Relaxed structures from a DFT study of C on Ga's site at the As core of the Frank partial of vacancy type in GaAs (F-43m)

They can include metastable forms and reference structures, such as a clean host or a free molecule. Learned potentials proposed many of the starting structures, and made any amorphous part.

The defect in the dipole's cell (As308CGa307, net moment 1 μB), relaxed in r2SCAN:
616
Lattice="21.3215 -21.2769 -1.8854 20.0624 21.2769 1.9412 0 0 16.0337" pbc="T T T"
Ga 26.288 -11.039 0.035
As 26.291 -8.581 0.034
Ga 21.702 -7.751 0.049
Ga 28.541 -7.618 0.014
As 33.076 -7.469 0.037
Ga 7.882 -6.615 0.042
As 21.71 -5.304 0.046
As 28.514 -5.209 0.024
As 14.849 -4.954 0.046
Ga 24.012 -4.541 0.038
As 7.938 -4.141 0.031
Ga 30.56 -3.889 0.037
Ga 10.309 -3.571 -0.028
Ga 3.353 -2.961 0.033
As 24.105 -2.107 0.034
Ga 29.552 -1.702 0.034
Ga 26.372 -1.227 0.021
As 3.494 -0.475 0.048
As 19.105 -18.344 0.092
Ga 21.491 -17.579 0.096
As 21.581 -15.114 0.074
Ga 23.939 -14.338 0.066
Ga 16.947 -14.098 0.076
As 23.968 -11.873 0.052
As 17.002 -11.631 0.067
Ga 19.347 -10.94 0.063
Ga 12.434 -10.398 0.076
As 19.377 -8.487 0.057
As 12.449 -7.942 0.086
Ga 14.816 -7.386 0.052
Ga 35.277 -6.27 0.055
Ga 17.192 -4.33 0.053
As 35.282 -3.743 0.052
Ga 37.639 -2.856 0.057
As 17.257 -1.907 0.081
Ga 19.573 -1.172 0.056
As 37.709 -0.358 0.051
As 13.142 1.912 0.336
As 16.11 1.47 1.798
Ga 9.464 7.564 1.815
As 14.121 7.546 1.886
As 9.537 10.021 1.883
As 16.31 10.999 1.948
Ga 11.694 11.318 1.921
Ga 27.459 -14.29 2.047
As 27.476 -11.788 2.045
Ga 29.69 -10.631 2.025
As 29.765 -8.169 2.035
Ga 25.152 -7.765 2.041
Ga 31.897 -6.796 2.045
As 25.152 -5.313 2.04
Ga 27.413 -4.389 2.028
As 31.894 -4.285 2.042
Ga 13.73 -4.05 2.026
As 4.504 -3.84 2.034
Ga 6.891 -3.169 2.044
Ga 34.057 -2.942 2.049
As 27.732 -1.958 2.032
As 13.654 -1.64 2.015
Ga 22.998 -1.247 2.042
Ga 16.012 -0.985 1.968
As 7.157 -0.666 2.044
As 34.067 -0.309 2.042
Ga 4.807 0.31 2.031
Ga 31.877 0.992 2.032
As 22.994 1.181 2.045
Ga 25.304 1.954 2.033
Ga 18.464 2.123 1.977
As 4.968 2.813 2.017
As 32.16 3.475 2.022
Ga 7.374 3.606 2.036
Ga 34.544 4.031 2.025
As 25.312 4.361 2.024
Ga 27.656 4.928 2.021
Ga 20.865 5.316 2.031
As 7.356 6.181 1.95
As 34.653 6.52 2.013
As 27.731 7.362 2.007
As 20.858 7.749 1.998
Ga 30.11 7.866 2.009
Ga 23.173 8.489 1.998
Ga 16.337 8.553 1.965
As 30.13 10.323 1.999
As 23.199 10.93 1.985
Ga 25.54 11.615 1.99
Ga 18.613 11.851 1.966
As 25.577 14.064 1.98
As 18.638 14.31 1.956
Ga 20.977 15.097 1.968
As 21.044 17.558 1.96
As 22.677 -18.408 2.105
Ga 17.938 -17.491 2.095
As 25.118 -15.15 2.073
As 18.063 -15.01 2.081
Ga 20.423 -14.273 2.08
As 20.479 -11.807 2.067
As 13.549 -11.331 2.069
Ga 22.816 -11.042 2.058
Ga 15.901 -10.711 2.07
As 22.841 -8.583 2.052
As 15.924 -8.259 2.066
As 8.966 -7.558 2.052
Ga 18.268 -7.609 2.063
Ga 11.314 -6.949 2.059
As 18.292 -5.168 2.062
As 11.331 -4.462 2.066
Ga 20.61 -4.449 2.051
As 20.69 -2.012 2.054
Ga 38.95 0.452 2.053
As 18.578 4.537 2.062
Ga 13.991 5.136 2.136
As 11.562 4.728 2.586
As 12.675 1.509 3.254
As 10.858 6.878 3.679
Ga 14.919 2.131 3.937
Ga 12.935 8.221 3.885
As 12.916 10.664 3.913
As 15.154 14.235 3.944
As 17.503 17.591 3.949
As 26.284 -8.579 4.048
As 12.451 -7.925 4.04
Ga 28.519 -7.588 4.031
As 33.087 -7.494 4.039
As 28.502 -5.189 4.039
Ga 24.012 -4.542 4.046
Ga 17.162 -4.255 4.032
Ga 30.561 -3.889 4.046
As 35.284 -3.747 4.05
Ga 3.353 -2.962 4.03
As 24.101 -2.108 4.049
As 17.194 -1.811 3.991
Ga 29.55 -1.703 4.02
Ga 19.531 -1.151 4.027
Ga 26.37 -1.235 4.044
As 3.493 -0.478 4.007
Ga 1.157 0.395 4
As 30.534 0.498 4.04
Ga 35.358 0.512 4.039
As 26.396 1.147 4.046
As 19.486 1.279 4.033
Ga 21.811 2.025 4.016
As 35.618 3.046 4.033
Ga 3.747 3.648 4.002
As 28.741 4.115 4.044
As 21.926 4.455 4.043
Ga 31.129 4.479 4.039
Ga 24.234 5.193 4.045
As 31.214 6.938 4.018
Ga 33.578 7.484 4.019
As 24.278 7.623 4.003
As 17.442 7.775 3.995
Ga 26.619 8.279 3.989
Ga 19.739 8.585 4.003
As 26.649 10.713 3.988
As 19.752 11.031 3.979
Ga 29.024 11.258 3.998
Ga 15.139 11.755 3.952
Ga 22.079 11.795 3.986
As 22.122 14.25 3.975
Ga 24.476 14.967 3.985
Ga 17.469 15.121 3.958
Ga 19.871 18.395 3.959
As 19.966 20.873 3.951
As 19.107 -18.345 4.103
Ga 21.493 -17.582 4.11
As 21.58 -15.116 4.088
Ga 23.938 -14.342 4.08
Ga 16.945 -14.103 4.082
As 23.963 -11.875 4.065
As 17.002 -11.636 4.071
Ga 26.278 -11.039 4.05
Ga 19.346 -10.94 4.071
Ga 12.441 -10.382 4.057
As 19.378 -8.487 4.065
Ga 21.703 -7.75 4.056
Ga 14.811 -7.342 4.064
Ga 7.865 -6.638 4.06
Ga 35.28 -6.277 4.058
As 21.709 -5.303 4.055
As 14.825 -4.897 4.056
As 7.904 -4.17 4.064
Ga 37.639 -2.856 4.064
Ga 12.685 -0.703 4.133
As 37.708 -0.358 4.055
As 8.55 2.609 4.066
As 15.178 4.501 4.121
Ga 17.438 5.346 4.055
Ga 10.269 -3.632 4.172
Ga 8.233 0.107 4.159
Ga 11.037 3.038 4.288
As 10.342 -1.216 4.812
Ga 28.611 1.824 4.801
Ga 9.562 7.317 5.81
As 9.607 9.865 5.842
As 7.348 6.142 5.912
Ga 11.703 11.28 5.917
As 27.493 -11.805 6.042
Ga 29.725 -10.676 5.966
As 29.778 -8.198 6.009
Ga 31.905 -6.812 6.042
As 18.268 -5.145 6.041
Ga 20.591 -4.444 6.05
Ga 27.411 -4.382 6.047
As 31.898 -4.293 6.047
As 4.468 -3.853 6.043
As 20.637 -2.008 6.043
As 27.747 -1.954 6.046
Ga 22.954 -1.251 6.041
Ga 4.66 0.333 6.036
Ga 31.934 0.87 6.042
As 22.904 1.176 6.026
Ga 25.197 1.912 6.025
As 4.948 2.817 6.008
As 32.157 3.41 6.03
Ga 7.369 3.597 6.032
Ga 34.529 4.022 6.035
As 25.348 4.34 6.029
Ga 27.679 5.06 6.026
Ga 20.814 5.297 6.044
As 34.651 6.512 6.026
As 13.999 7.51 5.954
As 27.715 7.458 6.013
As 20.863 7.736 6.002
Ga 30.111 7.888 6.015
Ga 16.251 8.509 5.992
Ga 23.175 8.482 6.005
As 30.137 10.342 6.006
As 23.194 10.922 5.992
As 16.287 10.972 5.968
Ga 25.538 11.587 5.998
Ga 18.595 11.84 5.979
As 25.567 14.038 5.991
As 18.63 14.302 5.967
Ga 20.971 15.094 5.975
As 21.042 17.556 5.965
As 22.689 -18.406 6.119
Ga 17.936 -17.489 6.103
As 25.138 -15.15 6.082
As 18.06 -15.008 6.089
Ga 20.418 -14.27 6.088
Ga 27.497 -14.313 6.058
As 20.476 -11.802 6.077
As 13.539 -11.309 6.074
Ga 22.812 -11.038 6.068
Ga 15.898 -10.716 6.07
As 22.839 -8.578 6.062
As 15.92 -8.267 6.057
Ga 25.149 -7.759 6.052
As 8.975 -7.575 6.062
Ga 18.257 -7.591 6.056
Ga 11.358 -7.085 6.073
As 25.15 -5.308 6.052
As 11.407 -4.659 6.078
Ga 13.739 -4.002 6.078
Ga 6.834 -3.171 6.062
Ga 34.074 -2.964 6.056
As 13.843 -1.563 6.108
Ga 16.185 -1.011 6.063
As 6.913 -0.647 6.09
As 34.125 -0.343 6.051
Ga 38.958 0.449 6.062
As 16.029 1.387 6.061
Ga 18.361 2.113 6.056
As 18.514 4.536 6.075
Ga 13.893 5.063 6.109
As 12.095 3.431 6.434
As 10.37 -1.183 7.337
Ga 28.603 1.826 7.274
As 10.709 6.866 7.876
Ga 12.826 8.204 7.947
As 12.884 10.659 7.943
Ga 26.29 -11.039 8.049
As 26.293 -8.581 8.049
Ga 28.543 -7.62 8.028
As 28.516 -5.211 8.039
Ga 30.564 -3.891 8.05
Ga 10.277 -3.611 7.981
Ga 3.354 -2.959 8.05
As 24.088 -2.1 8.043
Ga 29.551 -1.705 8.049
Ga 26.359 -1.228 8.033
Ga 8.312 0.208 7.975
Ga 1.158 0.396 8.04
As 30.528 0.5 8.039
As 26.378 1.154 8.021
As 19.542 1.266 8.037
Ga 21.846 2.019 8.047
As 35.618 3.044 8.039
Ga 3.769 3.649 8.014
As 28.74 4.12 8.013
As 21.927 4.451 8.039
Ga 31.129 4.48 8.018
Ga 24.232 5.191 8.015
As 31.214 6.939 8.017
Ga 33.574 7.499 8.023
As 24.274 7.621 8.014
As 17.454 7.781 7.99
Ga 26.615 8.273 8.034
Ga 19.748 8.586 7.996
As 26.643 10.705 8.013
As 19.754 11.031 7.985
Ga 29.015 11.248 8.011
Ga 15.115 11.755 7.963
Ga 22.079 11.792 7.992
As 15.147 14.24 7.956
As 22.113 14.245 7.983
Ga 24.463 14.956 7.989
Ga 17.466 15.126 7.967
As 17.506 17.597 7.958
Ga 19.879 18.4 7.968
As 19.991 20.878 7.961
As 19.104 -18.343 8.109
Ga 21.491 -17.578 8.113
As 21.581 -15.114 8.09
Ga 23.939 -14.337 8.081
Ga 16.947 -14.096 8.09
As 23.97 -11.872 8.067
As 17.001 -11.628 8.078
Ga 19.342 -10.926 8.076
Ga 12.433 -10.399 8.092
As 19.368 -8.468 8.067
As 12.447 -7.945 8.101
Ga 21.696 -7.743 8.062
As 33.081 -7.477 8.06
Ga 14.814 -7.385 8.062
Ga 7.868 -6.637 8.06
Ga 35.278 -6.273 8.075
As 21.698 -5.295 8.056
As 14.845 -4.955 8.053
Ga 24.002 -4.535 8.05
Ga 17.184 -4.307 8.069
As 7.914 -4.169 8.05
As 35.284 -3.745 8.07
Ga 37.64 -2.856 8.075
As 17.232 -1.886 8.087
Ga 19.548 -1.164 8.071
Ga 12.694 -0.582 8.069
As 3.493 -0.474 8.066
As 37.709 -0.359 8.068
Ga 35.36 0.51 8.062
As 8.584 2.818 8.056
As 15.125 4.518 8.14
Ga 17.396 5.355 8.083
Ga 14.964 2.118 8.223
Ga 10.693 4.372 8.192
As 12.601 1.761 8.831
Ga 9.475 7.564 9.834
As 9.54 10.019 9.905
Ga 11.698 11.308 9.949
Ga 29.688 -10.628 10.041
Ga 27.41 -4.388 10.039
As 27.728 -1.957 10.038
As 13.701 -1.718 10.045
Ga 4.809 0.311 10.047
Ga 31.876 0.992 10.046
Ga 25.289 1.952 10.044
As 4.972 2.813 10.036
As 32.16 3.476 10.037
Ga 7.38 3.606 10.046
Ga 34.544 4.032 10.04
As 25.31 4.359 10.036
Ga 27.655 4.927 10.036
Ga 20.836 5.307 10.042
As 7.363 6.18 9.967
As 34.653 6.522 10.029
As 27.73 7.36 10.022
As 14.093 7.642 9.951
As 20.852 7.744 10.012
Ga 30.108 7.864 10.024
Ga 23.167 8.481 10.015
Ga 16.336 8.577 9.986
As 30.129 10.32 10.015
As 23.193 10.923 10.001
As 16.311 11.018 9.972
Ga 25.533 11.605 10.007
Ga 18.615 11.863 9.985
As 25.566 14.052 9.996
As 18.639 14.318 9.975
Ga 20.979 15.102 9.985
As 21.045 17.561 9.978
As 22.678 -18.408 10.122
Ga 17.938 -17.489 10.111
As 25.116 -15.15 10.088
As 18.062 -15.008 10.096
Ga 20.422 -14.269 10.093
Ga 27.455 -14.291 10.058
As 20.476 -11.802 10.078
As 27.475 -11.788 10.061
As 13.55 -11.331 10.086
Ga 22.815 -11.039 10.071
Ga 15.903 -10.714 10.084
As 22.838 -8.579 10.063
As 15.926 -8.265 10.075
As 29.765 -8.166 10.053
Ga 25.15 -7.763 10.053
As 8.962 -7.569 10.069
Ga 18.264 -7.595 10.081
Ga 11.31 -6.962 10.077
Ga 31.897 -6.796 10.063
As 25.148 -5.311 10.05
As 18.283 -5.15 10.086
As 11.321 -4.479 10.081
Ga 20.604 -4.444 10.067
As 31.895 -4.285 10.057
Ga 13.728 -4.114 10.054
As 4.503 -3.84 10.052
Ga 6.891 -3.172 10.059
Ga 34.057 -2.942 10.066
As 20.681 -2.007 10.066
Ga 22.99 -1.243 10.057
Ga 16.073 -1.065 10.09
As 7.164 -0.665 10.055
As 34.066 -0.309 10.058
Ga 38.949 0.452 10.07
As 22.974 1.184 10.055
Ga 18.508 2.095 10.075
As 18.548 4.523 10.059
As 16.237 1.325 10.158
Ga 13.976 5.25 10.156
As 11.563 4.734 10.608
As 12.762 1.47 11.389
As 10.846 6.871 11.718
Ga 28.516 -7.585 12.047
Ga 3.353 -2.963 12.049
Ga 29.548 -1.701 12.033
As 3.496 -0.479 12.024
Ga 1.158 0.394 12.017
As 35.618 3.048 12.049
Ga 3.749 3.648 12.018
As 21.933 4.455 12.046
As 31.215 6.938 12.035
Ga 33.578 7.485 12.036
As 24.28 7.623 12.019
As 17.444 7.778 12.01
Ga 12.912 8.229 11.957
Ga 26.619 8.278 12.005
Ga 19.742 8.587 12.016
As 12.907 10.671 11.965
As 26.647 10.711 12.005
As 19.753 11.033 11.996
Ga 29.022 11.25 12.015
Ga 15.136 11.754 11.979
Ga 22.08 11.796 12.002
As 15.152 14.235 11.968
As 22.122 14.251 11.992
Ga 24.475 14.966 12.002
Ga 17.468 15.121 11.978
As 17.503 17.591 11.969
Ga 19.871 18.395 11.977
As 19.965 20.873 11.969
As 19.106 -18.344 12.119
Ga 21.493 -17.581 12.125
As 21.579 -15.115 12.102
Ga 23.936 -14.341 12.094
Ga 16.946 -14.104 12.098
As 23.96 -11.874 12.079
As 17.002 -11.637 12.088
Ga 26.275 -11.039 12.064
Ga 19.347 -10.942 12.085
Ga 12.441 -10.385 12.076
As 26.281 -8.578 12.062
As 19.379 -8.489 12.077
As 12.452 -7.929 12.06
Ga 21.703 -7.75 12.071
As 33.081 -7.482 12.066
Ga 14.82 -7.374 12.083
Ga 7.867 -6.64 12.075
Ga 35.279 -6.273 12.079
As 21.711 -5.304 12.067
As 28.498 -5.186 12.053
As 14.846 -4.939 12.074
Ga 24.014 -4.542 12.06
Ga 17.18 -4.278 12.1
As 7.905 -4.171 12.08
Ga 30.557 -3.887 12.056
As 35.283 -3.744 12.069
Ga 37.639 -2.855 12.082
As 24.104 -2.108 12.06
As 17.23 -1.84 12.106
Ga 19.559 -1.16 12.064
Ga 26.374 -1.233 12.057
Ga 12.696 -0.817 12.103
As 37.708 -0.357 12.072
As 30.538 0.498 12.056
Ga 35.359 0.514 12.054
As 26.403 1.149 12.053
As 19.545 1.269 12.108
Ga 21.854 2.024 12.067
Ga 15.005 2.133 12.12
As 8.562 2.604 12.085
As 28.742 4.117 12.06
As 15.185 4.513 12.109
Ga 31.13 4.479 12.054
Ga 24.239 5.194 12.056
Ga 17.451 5.349 12.06
Ga 10.271 -3.644 12.193
Ga 8.239 0.104 12.172
Ga 11.053 3.002 12.273
As 10.352 -1.222 12.828
Ga 28.617 1.826 12.814
Ga 9.539 7.33 13.824
As 7.337 6.145 13.929
As 9.599 9.875 13.864
Ga 29.714 -10.669 13.985
As 29.773 -8.192 14.027
Ga 25.233 1.913 14.048
As 4.953 2.816 14.023
As 32.157 3.411 14.047
As 25.354 4.342 14.044
Ga 27.683 5.063 14.042
As 34.651 6.512 14.042
As 14.016 7.464 14.009
As 27.717 7.461 14.03
As 20.871 7.74 14.015
Ga 30.113 7.887 14.033
Ga 16.258 8.497 14.011
Ga 23.183 8.487 14.022
As 30.137 10.34 14.024
As 23.196 10.925 14.008
As 16.288 10.961 13.99
Ga 11.691 11.298 13.952
Ga 25.541 11.589 14.015
Ga 18.595 11.833 13.998
As 25.568 14.04 14.009
As 18.629 14.297 13.986
Ga 20.97 15.091 13.993
As 21.042 17.554 13.983
As 22.689 -18.406 14.134
Ga 17.935 -17.489 14.12
As 25.133 -15.15 14.098
As 18.06 -15.008 14.106
Ga 20.419 -14.271 14.104
Ga 27.488 -14.311 14.077
As 20.476 -11.805 14.092
As 27.486 -11.803 14.059
As 13.54 -11.311 14.093
Ga 22.812 -11.04 14.084
Ga 15.9 -10.724 14.092
As 22.84 -8.58 14.077
As 15.925 -8.278 14.084
Ga 25.15 -7.76 14.068
As 8.978 -7.57 14.08
Ga 18.267 -7.619 14.082
Ga 11.36 -7.083 14.093
Ga 31.896 -6.795 14.061
As 25.152 -5.308 14.066
As 18.292 -5.181 14.08
As 11.416 -4.653 14.103
Ga 20.608 -4.457 14.074
Ga 27.412 -4.38 14.063
As 31.891 -4.279 14.064
Ga 13.761 -4.049 14.083
As 4.468 -3.856 14.061
Ga 6.835 -3.172 14.076
Ga 34.072 -2.959 14.073
As 20.666 -2.022 14.071
As 27.75 -1.952 14.061
As 13.878 -1.615 14.075
Ga 22.979 -1.258 14.065
As 6.921 -0.651 14.103
As 34.128 -0.34 14.067
Ga 4.666 0.33 14.052
Ga 38.958 0.45 14.078
Ga 31.938 0.871 14.058
As 22.952 1.169 14.057
Ga 18.424 2.13 14.123
Ga 7.372 3.603 14.051
Ga 34.529 4.023 14.052
As 18.558 4.542 14.069
Ga 20.853 5.305 14.053
Ga 16.186 -0.972 14.158
Ga 13.993 5.004 14.153
As 16.036 1.491 14.356
As 12.099 3.458 14.478
Ga 28.615 1.828 15.288
As 10.413 -1.123 15.362
As 10.696 6.875 15.879
Ga 12.782 -0.545 15.973
Ga 8.302 0.217 15.998
As 26.399 1.154 16.048
Ga 3.769 3.649 16.029
As 28.741 4.122 16.03
Ga 31.13 4.481 16.036
Ga 24.247 5.196 16.032
As 31.215 6.94 16.036
Ga 33.575 7.498 16.041
As 24.28 7.625 16.032
As 17.44 7.728 16.005
Ga 12.827 8.196 15.971
Ga 19.74 8.558 16.011
As 12.886 10.651 15.961
As 26.647 10.71 16.031
As 19.747 11.009 16.001
Ga 29.018 11.252 16.029
Ga 15.115 11.752 15.98
Ga 22.074 11.782 16.01
As 15.148 14.237 15.973
As 22.111 14.237 16
Ga 24.461 14.954 16.007
Ga 17.466 15.124 15.984
As 17.506 17.596 15.975
Ga 19.878 18.4 15.985
As 19.991 20.877 15.977
Ga 1.159 0.396 16.055
As 30.535 0.499 16.056
Ga 35.36 0.512 16.08
As 19.607 1.258 16.062
Ga 21.899 2.023 16.07
C 15.175 2.204 16.135
As 8.585 2.83 16.076
As 35.618 3.044 16.056
As 21.943 4.455 16.058
Ga 17.456 5.29 16.095
Ga 26.62 8.278 16.052
As 15.213 4.249 16.168
Ga 10.648 4.414 16.247
